DFT results

When an Al(La) center in hexagonal La₂O₃ (P3̄m1) (charge -1, spin 1/2, about Cs symmetry, nucleus: La with 7 O at 2.34 to 2.88 Å, 3.74 Å from the atom with the most spin) is calculated with HSE06 (remark: hardly checked against measurements for such a metal; the cell is far too small for this state; the orbital term is left out, and may be large; the isotropic part lacks core polarization), the lanthanum-139 principal hyperfine constant closest to zero is 24.2 MHz, the lanthanum-139 principal hyperfine constant A_2 (second largest in magnitude) is 28.1 MHz and the ¹³⁹La A-tensor principal component (largest in magnitude) is 42.0 MHz.
We ran HSE06 on the (La(Hf) + Hᵢ) complex in monoclinic HfO₂ (P2₁/c) (charge +1, spin 1/2, about C1 symmetry, nucleus: La with 7 O at 2.28 to 2.45 Å and 1 H at 2.85 Å, part of the defect, 2.34 Å from the atom with the most spin) (remark: the isotropic part lacks core polarization) and found that its lanthanum-139 principal hyperfine constant closest to zero is 84.7 MHz, its lanthanum-139 principal hyperfine constant A_2 (second largest in magnitude) is 85.4 MHz and its ¹³⁹La A-tensor principal component (largest in magnitude) is 206 MHz.